Simulation summary

formula	system	method	remark	result
bulk GaN (P63mc) in which arsenic occupies 6.25% of the nitrogen positions (impurity density 2.7×10²¹ cm⁻³)	periodic array of neutral dopants, at the undoped r2SCAN lattice, no spin-orbit coupling	LAK on r2SCAN geometries	not checked against measurements; the valence band edge is ill-defined	calculated second-lowest gap impurity band, mean position relative to the valence band maximum 0.66 eV; calculated onset of the second-lowest impurity band in the band gap above the VBM -0.02 eV; calculated E_top of the second-lowest in-gap impurity band − E_VBM 1.18 eV; fractional occupancy of the second-lowest impurity band within the band gap 100 %; fraction of the second-lowest impurity band in the gap localized on As 30 %; share on As's neighbours of the second-lowest impurity band in the gap 26 %
4H-SiC (P63mc) with Tl on 6.25% of the C sites (3.0×10²¹ cm⁻³)	periodic array of neutral dopants, site beside 4 Si (hexagonal), at the undoped r2SCAN lattice, site symmetry 3m, no spin-orbit coupling	TASK on r2SCAN geometries	not checked against measurements; the structure may be peculiar to so small a cell; another form is close in energy, and other methods may prefer it	calculated second-lowest gap impurity band, mean position relative to the valence band maximum 1.87 eV; calculated onset of the second-lowest impurity band in the band gap above the VBM 1.47 eV; calculated E_top of the second-lowest in-gap impurity band − E_VBM 2.17 eV; fractional occupancy of the second-lowest impurity band within the band gap 100 %; fraction of the second-lowest impurity band in the gap localized on Tl 32 %; share on Tl's neighbours of the second-lowest impurity band in the gap 24 %
arsenic-doped R3m InGaZnO4 with a dopant concentration of 1.4×10²¹ cm⁻³ (11.1% of the zinc sites)	crystal with Ga and Zn in separate layers, periodic array of neutral dopants, at the undoped r2SCAN lattice, site symmetry 1, no spin-orbit coupling	HSE06 on r2SCAN geometries	not checked against measurements; another form is close in energy, and other methods may prefer it; the valence band edge is ill-defined	calculated second-lowest gap impurity band, mean position relative to the valence band maximum 1.16 eV; calculated onset of the second-lowest impurity band in the band gap above the VBM 0.96 eV; calculated E_top of the second-lowest in-gap impurity band − E_VBM 1.21 eV; fractional occupancy of the second-lowest impurity band within the band gap 100 %; fraction of the second-lowest impurity band in the gap localized on As 22 %; share on As's neighbours of the second-lowest impurity band in the gap 59 %
phosphorus-doped R3m InGaZnO4 with a dopant concentration of 1.4×10²¹ cm⁻³ (11.1% of the zinc sites)	crystal with Ga and Zn in separate layers, periodic array of neutral dopants, at the undoped r2SCAN lattice, site symmetry m, no spin-orbit coupling	LAK on r2SCAN geometries	not checked against measurements; the host is distorted throughout the cell; another form is close in energy, and other methods may prefer it; the valence band edge is ill-defined	calculated second-lowest gap impurity band, mean position relative to the valence band maximum 1.24 eV; calculated onset of the second-lowest impurity band in the band gap above the VBM 1.01 eV; calculated E_top of the second-lowest in-gap impurity band − E_VBM 1.30 eV; fractional occupancy of the second-lowest impurity band within the band gap 100 %; fraction of the second-lowest impurity band in the gap localized on P 30 %; share on P's neighbours of the second-lowest impurity band in the gap 50 %
β-Ga2O3:I (C2/m) with [I] = 3.2×10²¹ cm⁻³ (5.56% of the O sites)	periodic array of neutral dopants, site beside 3 Ga (1 of them tetrahedral), at the undoped r2SCAN lattice, no spin-orbit coupling	LAK on r2SCAN geometries	not checked against measurements; the valence band edge is ill-defined	calculated second-lowest gap impurity band, mean position relative to the valence band maximum 0.54 eV; calculated onset of the second-lowest impurity band in the band gap above the VBM 0.37 eV; calculated E_top of the second-lowest in-gap impurity band − E_VBM 0.85 eV; fractional occupancy of the second-lowest impurity band within the band gap 100 %; fraction of the second-lowest impurity band in the gap localized on I 37 %; share on I's neighbours of the second-lowest impurity band in the gap 5 %